(100)-oriented 180° domain wall in tetragonal BaTiO3, -2% epitaxial strain, polar axis along the film normal by HSE06 on r2SCAN+rVV10 geometries (remark: not checked against measurements) → calculated VBM–CBM gap (of a single domain, on the supercell's k-mesh) 3.42 eV, calculated VBM–CBM gap (with the walls, on the supercell's k-mesh) 3.41 eV, upward shift of the valence band top from its single-domain position 0.00 eV, ΔEc relative to a single domain -0.01 eV
V_O near the a-HfO2/a-InGaZnO4 interface, 0.8 Å into the amorphous InGaZnO4 from interface 1, total charge +2, reaction: H in the O vacancy + H on a nearby anion → the vacancy + H2 by HSE06 + transition-state theory with a kT/h prefactor (remark: one path at one site in one model; not checked against measurements) → common logarithm of the forward rate coefficient in s⁻¹, with zero-point correction, at 125 °C -3.4, common logarithm of the forward rate coefficient in s⁻¹, with zero-point correction, at 400 °C 3.5, log10 kr (s⁻¹, ZPE-corrected, T = 125 °C) 7.7, log10 kr (s⁻¹, ZPE-corrected, T = 400 °C) 10.0
CCHCHCHCO(ads) on O-precovered Rh(111) with an O areal density of 7.9 × 10^14 cm⁻², 1.01 nm² of surface per periodic cell by r2SCAN+rVV10//rev-vdW-DF2 (remark: the same calculation in rev-vdW-DF2 missed its lab check on clean surfaces; the layer rearranges into a higher form than its reference, and a lower one may exist; the search may have missed a lower arrangement of the layer; the slab's lower magnetic state isn't used) → E_f [CH4(g)/H2O(g)/H2(g) reference] 7.45 eV, change in adsorbate binding energy from the clean surface (positive = weakened, negative = strengthened) 1.99 eV
gas-phase dissociative ionization e⁻ + TMDSO → (CH3)2SiHOSi(CH3)2⁺ + H + 2 e⁻, parent molecule: 1,1,3,3-tetramethyldisiloxane by ωB97M-V//ωB97X-D3(BJ) (remark: not checked against measurements) → minimum energy thermochemically required for the reaction at 0 K 9.75 eV
amorphous oxide with a metal composition of In:Ga:Zn = 1:2:1, Ga atom (neighbours O at 1.81, 1.85, 1.90 and 1.92 Å; nearest metal Ga at 2.73 Å; 4.51 Å from the defect) at an O vacancy (charge +1; the missing O was bonded to 1 In and 2 Ga; nearest metals In at 1.7 Å, Ga at 2.0 Å, Ga at 2.0 Å, Ga at 3.6 Å and Ga at 3.8 Å) by HSE06 on r2SCAN geometries (remark: not checked against measurements; a learned potential made the glass; this method's Ga and In couplings were 30 to 70% too small in two measured radicals; the isotropic part lacks core polarization; this form is never the stable one in HSE06) → isotropic component of the ⁶⁹Ga hyperfine coupling tensor 39.4 MHz, gallium-69 principal hyperfine value of least magnitude 37.8 MHz, ⁶⁹Ga hyperfine principal value (intermediate in magnitude) 38.0 MHz, gallium-69 principal hyperfine parameter A of largest magnitude 42.5 MHz
polar orthorhombic (Pca21) ZrO2 with Si on 6.25% of the cation sites, clamped to the polar phase's (111) plane at -1% biaxial strain, in its own lowest orientation, one quasi-random Zr30Si2O64 cell by HSE06 on r2SCAN+rVV10 geometries (remark: not checked against measurements) → total energy difference with respect to the Pca2_1 ferroelectric film -0.1 meV per formula unit
H atom transfer from adsorbed MoH2 to the Si-terminated Mo5Si3(110) surface, leaving MoH* by harmonic transition-state theory on RPBE//rev-vdW-DF2 → 200 °C forward rate constant, log10(k/s⁻¹) 13.0, 300 °C forward rate constant, log10(k/s⁻¹) 13.1, 400 °C forward rate constant, log10(k/s⁻¹) 13.1, log10 of the site-normalized backward rate constant in s⁻¹ at unit coverages, 300 °C 12.5
Co substituting for Rh at the Σ5 (310)[001] symmetric tilt grain boundary in CsCl-type RhAl, one solute atom per 0.84 nm² by r2SCAN meta-GGA (remark: not checked against measurements) → Rice-Wang embrittlement energy per solute atom, signed negative for embrittlers and positive for cohesion enhancers, solute at its lowest-energy site on either fracture surface 0.06 eV, ΔW_sep (solute at its lowest-energy fracture-surface site) 0.01 J m⁻², free-surface segregation energy ΔE_seg^FS in RhAl, relative to the solute on a substitutional bulk site, for the most stable site on either fracture surface (negative = segregation favored) -0.08 eV
sapphire (aluminum oxide), V_Al-C_Al complex, charge +2, spin 2, about C1 symmetry, nucleus: O with 3 Al at 1.87 to 1.94 Å, 5.07 Å from the atom with the most spin, mean of 2 alike by HSE06 hybrid DFT (remark: the ground state is unsure) → ¹⁷O A_iso -12.0 MHz, uniaxial hyperfine constant b of the oxygen-17 nucleus (A∥ = a + 2b) -30.2 MHz, nuclear quadrupole coupling constant of ¹⁷O -13.1 MHz, asymmetry of the EFG tensor 0.20, Voronoi spin population of the atom 0.776 electrons, PAW-sphere s spin population of the atom 0.012 electrons
cobalt disilicide, (221) facet, structure: fluorite (C1), reconstruction: none, vicinal to: (111), terrace termination: full Si-Co-Si layer, edge termination: lowest in PBEsol energy at mid-range μ, least coordinated atom: Co (CN 6), composition: stoichiometric by DFT (PBEsol) (remark: not checked against measurements) → work function φ 5.01 eV
amorphous Si3N4 with 4.3 NH2 and 4.3 NH per nm², HfCl4 adsorbed on a full inhibitor layer of butylamine (bound by BuNH2 → C4H11N*; 1.7 per nm²), 1.16 nm² cell by transition-state theory on rev-vdW-DF2//r2SCAN+rVV10 (remark: not checked against measurements; one patch of a glass that a learned potential made; the slab has a lower form; with estimated vibrations) → Arrhenius activation energy of molecular desorption at 250 °C 2.09 eV, log10 of the molecular desorption rate constant in s⁻¹ at 150 °C -6.1, log10 of the molecular desorption rate constant in s⁻¹ at 250 °C -1.3, log10 of the molecular desorption rate constant in s⁻¹ at 350 °C 1.9
hydroxylated m-ZrO2(-111) with 4.5 bridging OH/nm², reaction [C4H9S]* + Ru(tmm)(CO)3 → [C4H9S]Ru(tmm)(CO)2* + CO (Ru(tmm)(CO)3 = tricarbonyl(trimethylenemethane)ruthenium) at a full inhibitor layer of butanethiol (bound by BuSH + OH* → C4H9S* + H2O; 3.0 per nm²), less one molecule per cell,, cell footprint 1.33 nm² by HSE06-D3(BJ)//r2SCAN+rVV10 (remark: not checked against measurements) → adsorbed-product state energy with respect to the isolated reactants -0.26 eV, ΔE, separated reactants → separated products -0.11 eV
gas-phase ion-pair formation e⁻ + SnH3(OMe) → SnH3⁻ + OCH3⁺ (rearranged) + e⁻ by CCSD(T)//ωB97X-D3(BJ) (remark: not checked against measurements) → minimum energy thermochemically required for the reaction at 0 K 8.61 eV
aqueous Ga(OH)2(H2O)-AsH2 + OH⁻ reaction (Ga–As cleavage, GaAs cluster model), 6 additional explicit water molecules, 1 M etchant, hydrolysis by ωB97M-V/C-PCM//B3LYP-D4 (remark: this method missed its lab check; rough, as its top isn't a saddle; the metal has fewer neighbors than in many solids, so may react far more easily than its film; the metal may hold too few waters; ωB97M-V's barriers on metals are below measured ones) → largest free energy barrier at 25 °C measured from the reactants or any preceding minimum 78.3 kJ/mol, lg(k/s⁻¹) per bond from Eyring theory at 25 °C and c(etchant) = 1 mol/L -0.9
two-atom system of uncharged Ga and Ag in free space, lowest-energy state found, with respect to the isolated atoms by scalar-relativistic r2SCAN (remark: not checked against measurements) → pair interaction energy at an interatomic distance of 2.2 Å -1.670 eV
zircon-type hafnium silicate, P_Si defect, spin state with total moment 1 μB for defect charge -4 and 0 μB for defect charge -5 by r2SCAN meta-GGA (remark: it has rearranged away from the named sites; one charge is never the lowest (negative U); an unsure charge correction; such energies were too low in their lab check) → vertical photoionisation energy for electron release from charge state -5 2.14 eV, vertical PL energy, valence band hole captured by the defect at q = -5 3.85 eV
Co(PF2)(PF3)(a) → Co(PF3)(a) + PF2(a), CoAl(110), Al/Co termination by optB88-vdW//rev-vdW-DF2 (remark: the same calculation in rev-vdW-DF2 missed its lab check; an earlier saddle may be higher) → reaction barrier measured from the adsorbed reactant 0.70 eV
three-step thermal ALD of NiSi using NiCl2(TMEDA) followed by SiHCl3 and then H2 on the Ni/Si-terminated (111) face of NiSi, doses: 10 Pa for 2 s then 100 Pa for 10 s then 100 Pa for 10 s, with 5 s purges, tmeda: tetramethylethylenediamine by a mean-field microkinetic model on rev-vdW-DF2 (worse than guessing on published processes) (remark: this model missed its lab check; growth from the precursor alone may be false; the model has no sink for the precursor's carbon, so any that stays limits growth; some by-products' volatility is assumed; no growth of NiSi; that may be false, as this functional puts deposition too far uphill) → net number of Ni atoms deposited per unit area per cycle at 100 °C 0.00 atoms/nm², net number of Si atoms deposited per unit area per cycle at 100 °C 0.00 atoms/nm²
RuF3 adsorbed on the Al-terminated RuAl(100) surface by detailed balance with unit sticking on rev-vdW-DF2 (remark: this method missed its lab check on binding energies; some starts fell apart, so it may be short-lived) → lg(k_des/s⁻¹) at T = 200 °C -49.9, lg(k_des/s⁻¹) at T = 300 °C -37.9, lg(k_des/s⁻¹) at T = 400 °C -29.5
dissociation of an isolated TeHF molecule into TeH and F⁻ upon capture of a free electron by CCSD(T)//ωB97X-D3(BJ) (remark: not checked against measurements) → minimum energy thermochemically required for the reaction at 0 K 0.07 eV
α-cristobalite SiO2 cut along the (101) plane and hydroxylated to 4.9 Q³ Si–OH groups per nm², etch step (*O)Si(OH)3 + H2O(g) → *OH + Si(OH)4(g) (H2O breaking the last Si-O back bond, with a neighbouring group of the surface as the proton's relay; once the site has reacted with 2 H2O), computational cell spanning 1.63 nm² in the surface plane by HSE06-D3(BJ)//r2SCAN+rVV10 (remark: not checked against measurements) → energy change on adsorption of the intact reactant (negative if bound) -0.71 eV, E(separated products) − E(separated reactants) 0.83 eV, ΔEr for the most favorable site identified (isolated reactants → isolated products) 0.70 eV, energy of the adsorbed products relative to the separated reactants -0.38 eV, E_des of the gaseous product 1.21 eV
pentatitanium trisilicide (space group No. 193), substitutional Ti on the Si sublattice paired with a single Si vacancy by r2SCAN meta-GGA (remark: not checked against measurements; a lower path may exist; uses lower magnetic states in which it wasn't relaxed) → ΔVm for basal-plane hops 4.4 Å^3, Vineyard attempt frequency in the basal plane 160 THz, absolute value of the imaginary vibrational frequency at the transition state for diffusion within the basal plane 3.3 THz
SiGe (F-43m) with a substitutional antimony concentration of 1.5×10²¹ cm⁻³ (6.25% of the germanium sublattice), ordered alloy supercell, periodic charge-neutral doping, pristine r2SCAN lattice constants, SOC not included by TASK on r2SCAN geometries (remark: the same calculation in HSE06 missed its lab check) → calculated ΔEg on doping (host-like band edges) -0.057 eV
Ge(100)-(2×1), with one H on each dimer atom, etch step (*Ge)2(*GeH)GeH + H2O(g) + H2O(g) → (*Ge)(*GeH)GeH(OH) + *GeH + H2O(g) (H2O breaking the Ge-Ge back bond, with a second H2O as the proton's relay), 1.28 nm² cell by r2SCAN+rVV10 (remark: its k-points omit Γ, so the gap may be too wide) → E_LUMO of the reacted slab (E_vac = 0, any gas product removed) -3.84 eV
titanium carbide (space group No. 225), Pt_i defect by RPBE on r2SCAN geometries (remark: not checked against measurements; it pushes an atom of C off its site) → dissolution energy of Pt, referenced to bulk Pt 6.51 eV
thiophene adsorbed on bare NiAl(110), undissociated, 1.08 molecules/nm² by rev-vdW-DF2 → shortest bond from adsorbate S to surface Ni 2.22 Å
clean (110) facet of W, reaction Ta(NMe2)5 → Ta(NMe2)4* + NMe2* (Ta(NMe2)5 = pentakis(dimethylamido)tantalum) at a full inhibitor layer of acetic acid (bound by AcOH → C2H3O2* + ½ H2; 7.4 per nm²), cell footprint 1.48 nm² by rev-vdW-DF2//r2SCAN+rVV10 (remark: not checked against measurements; a surface atom is drawn up, over an unknown barrier; from a constrained structure, not a true saddle; the inhibitors move aside, over an unknown barrier) → apparent activation energy relative to the separated reactants 7.13 eV, ΔE‡ (from the adsorbed state) 7.67 eV, ETS(inhibited) − ETS(uninhibited), each at its best site 9.16 eV
NO on Pt(111) by optB88-vdW//rev-vdW-DF2 (remark: the same calculation in rev-vdW-DF2 missed its lab check) → surface binding energy of the adsorbate, Eb (negative if bound) -1.98 eV, E_f [NH3(g)/H2O(g)/H2(g) reference] 2.12 eV
CH3CH2CH2CH3/MoSi2(110) (tetragonal phase, Mo/Si-terminated) by detailed balance with unit sticking on r2SCAN+rVV10//rev-vdW-DF2 (remark: the same calculation in rev-vdW-DF2 missed its lab check on binding energies) → lg(k_des/s⁻¹) at T = 200 °C 9.9, lg(k_des/s⁻¹) at T = 300 °C 11.0, lg(k_des/s⁻¹) at T = 400 °C 11.7
Ge on Sn's site in free-standing monolayer 1T-SnS2 by r2SCAN+rVV10 + spin-orbit coupling (remark: depends on the cell's size; such values missed their lab check) → transition level ε(0/1−) measured from the VBM 2.16 eV, transition level ε(0/1−) measured down from the CBM -0.20 eV, charge-state transition energy E(0/-1) on the absolute vacuum scale -4.96 eV
H atom transfer from adsorbed Si2H6 to the Si-terminated Mo3Si(110) surface, leaving SiH3SiH2* by optB88-vdW//rev-vdW-DF2 (remark: the same calculation in rev-vdW-DF2 missed its lab check; an adsorbate has partly split; the barrier may be too low, as DFT didn't follow the whole path) → reaction barrier measured from the adsorbed reactant 0.28 eV
Al(110) surface carrying 17.8 adsorbed oxygen atoms per nm², with no termination before adsorption, simulation cell with a 0.90 nm² cross-section parallel to the surface by r2SCAN+rVV10 (remark: a rebuilt layer, which a real surface needn't reach) → mean q_Bader(Al) before modification, lifted surface Al bonded to 4 added O atoms -0.04 e, average length of the intact Al–Al back bonds before surface modification, for a lifted surface Al that binds 4 added O 2.796 Å, mean interatomic distance r(Al–Al) in the intact back bonds once the surface is modified, for a lifted surface Al with 4 added O attached 2.890 Å